r2SCAN run on diamond cubic Si (space group Fd-3m), Ge on Si's site next to interstitial N, net spin 0 μB at charge +1 and 1 μB at charge 0 (remark: such values missed their lab check) finished: relaxation energy in charge state +1, from the equilibrium geometry of charge state 0 = 0.16 eV, Huang–Rhys factor S for relaxation in charge state +1 from the geometry of charge state 0 = 9.2, effective vibrational quantum ħΩ at charge +1 along the generalized coordinate Q between charge states +1 and 0 = 17 meV, relaxation energy in charge state 0, from the equilibrium geometry of charge state +1 = 0.10 eV, Huang–Rhys factor S for relaxation in charge state 0 from the geometry of charge state +1 = 4.3, effective vibrational quantum ħΩ at charge 0 along the generalized coordinate Q between charge states +1 and 0 = 22 meV
HISS run on beta-Ga2O3 (space group C2/m), H–Fe complex (H(i)–Fe(Ga)), Ga site with 6 O ligands, mean bond length 2.00 Å, net spin moment 4 μB when the charge is +2 and 5 μB when it is +1 (remark: the pair isn't bound at some charges; such values missed their lab check) finished: relaxation energy in charge state +2, from the equilibrium geometry of charge state +1 = 1.03 eV, Huang–Rhys factor S for relaxation in charge state +2 from the geometry of charge state +1 = 20, effective vibrational quantum ħΩ at charge +2 along the generalized coordinate Q between charge states +2 and +1 = 44 meV, relaxation energy in charge state +1, from the equilibrium geometry of charge state +2 = 1.35 eV, Huang–Rhys factor S for relaxation in charge state +1 from the geometry of charge state +2 = 27, effective vibrational quantum ħΩ at charge +1 along the generalized coordinate Q between charge states +2 and +1 = 45 meV
DD-r2SCAN run on beta-SiC, Zn on the Si site, net spin moment: 2 μB for charge 0, 1 μB for charge -1 (remark: such values missed their lab check) finished: relaxation energy in charge state 0, from the equilibrium geometry of charge state -1 = 0.32 eV, Huang–Rhys factor S for relaxation in charge state 0 from the geometry of charge state -1 = 6.6, effective vibrational quantum ħΩ at charge 0 along the generalized coordinate Q between charge states 0 and -1 = 40 meV, relaxation energy in charge state -1, from the equilibrium geometry of charge state 0 = 0.34 eV, Huang–Rhys factor S for relaxation in charge state -1 from the geometry of charge state 0 = 6.8, effective vibrational quantum ħΩ at charge -1 along the generalized coordinate Q between charge states 0 and -1 = 43 meV
r2SCAN run on argutite (GeO2), O vacancy, net spin moment: 0 μB for charge +2, 1 μB for charge +1 (remark: one charge is never the lowest (negative U); such values missed their lab check) finished: relaxation energy in charge state +2, from the equilibrium geometry of charge state +1 = 1.26 eV, Huang–Rhys factor S for relaxation in charge state +2 from the geometry of charge state +1 = 28, effective vibrational quantum ħΩ at charge +2 along the generalized coordinate Q between charge states +2 and +1 = 39 meV, effective vibrational quantum ħΩ at charge +1 along the generalized coordinate Q between charge states +2 and +1 = 39 meV
HISS run on β-Si3N4 (space group P63/m), vacancy–B complex (V(N)–B(Si)), N site with 3 Si ligands, mean bond length 1.73 Å, net spin moment 0 μB when the charge is +2 and 1 μB when it is +1 (remark: one charge is never the lowest (negative U); such values missed their lab check) finished: relaxation energy in charge state +2, from the equilibrium geometry of charge state +1 = 2.08 eV, Huang–Rhys factor S for relaxation in charge state +2 from the geometry of charge state +1 = 64, effective vibrational quantum ħΩ at charge +2 along the generalized coordinate Q between charge states +2 and +1 = 30 meV, relaxation energy in charge state +1, from the equilibrium geometry of charge state +2 = 2.25 eV, Huang–Rhys factor S for relaxation in charge state +1 from the geometry of charge state +2 = 55, effective vibrational quantum ħΩ at charge +1 along the generalized coordinate Q between charge states +2 and +1 = 38 meV